First-principles data

When the neutral niobium vacancy (VNb) (site 1 of 3) in TaNb₂C₃ in C2/m, monoclinic (pure-element reservoirs, 36-atom supercell) is calculated with r²SCAN, the ΔEf is 4.13 eV.
We ran HSE06 on the neutral aluminum vacancy (VAl) in LaGa₆Al in P4/mmm, tetragonal (pure-element reservoirs, 32-atom supercell) (remark: doubtful: it includes the strain energy of another functional's geometry) and found that its ΔEf is -0.08 eV.
We ran MACE-MPA-0 (machine-learned potential) on the neutral hydrogen interstitial (Hᵢ) in anti-Th3P4-type Yb₄As₃ (28-atom supercell, Yb-rich conditions) and found that its ΔEf is 0.84 eV.
When the neutral oxygen vacancy (VO) in SrB₂PbO₆ in R-3, rhombohedral (pure-element reservoirs, 40-atom supercell) is calculated with MACE-MPA-0 (machine-learned potential), the ΔEf is 2.75 eV.
When the neutral zirconium vacancy (VZr) (14-fold site) in Zr₃GaO in Cmcm, orthorhombic (pure-element reservoirs, 30-atom supercell) is calculated with HSE06 (remark: doubtful: it includes the strain energy of another functional's geometry), the ΔEf is 2.52 eV.
We ran MACE-MPA-0 (machine-learned potential) on the neutral iron vacancy (VFe) (next to 8 Fe) in Fe₈Co in I4/mmm, tetragonal (27-atom supercell, Fe-rich conditions) and found that its ΔEf is 2.21 eV.
When a neutral niobium-on-palladium antisite (NbPd) in NbRhPtPd in I-4m2, tetragonal (pure-element reservoirs, 32-atom supercell) is calculated with r²SCAN, the ΔEf is -0.16 eV.
When a neutral manganese-on-aluminum antisite (MnAl) in Mn₄AlGe in Pmc2₁, orthorhombic (pure-element reservoirs, 24-atom supercell) is calculated with optB86b-vdW (remark: doubtful: it includes the strain energy of another functional's geometry), the ΔEf is 1.82 eV.
We ran HSE06 on the neutral calcium vacancy (VCa) in Ca₂Rh₃PtSn₄ in P-4m2, tetragonal (pure-element reservoirs, 30-atom supercell) (remark: doubtful: it includes the strain energy of another functional's geometry) and found that its ΔEf is 3.16 eV.
When the neutral vanadium vacancy (Vac(V)) in TaVMoRu in P4mm, tetragonal (pure-element reservoirs, 32-atom supercell) is calculated with r²SCAN, the ΔEf is 3.50 eV.
We ran MACE-MPA-0 (machine-learned potential) on a neutral Se-on-Zr antisite in WC-type ZrSe in P-6m2 (54-atom cell, Se-rich) (remark: doubtful) and found that its ΔEf is 0.10 eV.
When the neutral hydrogen interstitial (Hᵢ) in K₂Ca₂PAs in P4mm, tetragonal (pure-element reservoirs, 24-atom supercell) is calculated with SevenNet-l3i5 (machine-learned potential), the ΔEf is 0.59 eV.
We ran MACE-MPA-0 (machine-learned potential) on a neutral copper-on-arsenic antisite (CuAs) in RbNaCuAs in P2₁/m, monoclinic (pure-element reservoirs, 32-atom supercell) (remark: doubtful: it relaxed to a cell whose proportions differ from the given one's by over 8%) and found that its ΔEf is 2.83 eV.
We ran r²SCAN on the neutral indium self-interstitial (Inᵢ) in In₈P₄As₃Sb in P3m1, trigonal (pure-element reservoirs, 48-atom supercell) and found that its ΔEf is 2.26 eV.
When the neutral calcium vacancy (VCa) in Ca₂AuGa in P4/mmm, tetragonal (pure-element reservoirs, 32-atom supercell) is calculated with HSE06 (remark: doubtful: it includes the strain energy of another functional's geometry), the ΔEf is 0.95 eV.
We ran r²SCAN on the neutral gold vacancy (VAu) (next to 5 In and 3 Sb) in Au₄In₃Sn₃Sb₂ in Cm, monoclinic (pure-element reservoirs, 36-atom supercell) and found that its ΔEf is 0.82 eV.
We ran LDA on a neutral selenium-on-sulfur antisite (SeS) (site 2 of 3) in Mo₂S₃Se in Pmc2₁, orthorhombic (pure-element reservoirs, 24-atom supercell) and found that its ΔEf is 0.66 eV.
When the neutral indium self-interstitial (Inᵢ) in InGaSSe in C2/m, monoclinic (pure-element reservoirs, 24-atom supercell) is calculated with LDA (remark: doubtful: it includes the strain energy of another functional's geometry), the ΔEf is 1.60 eV.
When a neutral titanium-on-tungsten antisite (TiW) in TiW₂ in Fd-3m, cubic (24-atom supercell, Ti-rich conditions) is calculated with r²SCAN, the ΔEf is 0.08 eV.
We ran LDA on the neutral lead vacancy (VPb) (site 3 of 3) in Pb₅Se₃Te₂ in Immm, orthorhombic (pure-element reservoirs, 30-atom supercell) and found that its ΔEf is 1.74 eV.
When the neutral vanadium vacancy (Vac(V)) (site 4 of 5) in V₁₁Mo in Immm, orthorhombic (24-atom supercell, Mo-rich conditions) is calculated with MACE-MPA-0 (machine-learned potential), the ΔEf is 2.83 eV.
When a neutral K interstitial in KAgRuF6 in P312 (27-atom cell, from the pure elements) is calculated with r2SCAN+D3(BJ) (remark: doubtful: it includes the strain energy of another functional's geometry), the ΔEf is -3.25 eV.
We ran HSE06 on the neutral aluminum vacancy (VAl) (site 1 of 3) in GaAl₇As₄Sb₄ in R3, rhombohedral (pure-element reservoirs, 32-atom supercell) (remark: doubtful: it includes the strain energy of another functional's geometry) and found that its ΔEf is 2.59 eV.
When the neutral selenium vacancy (VSe) (site 4 of 7) in HfSn₃SSe₇ in P3m1, trigonal (pure-element reservoirs, 36-atom supercell) is calculated with r2SCAN+D3(BJ), the ΔEf is 1.54 eV.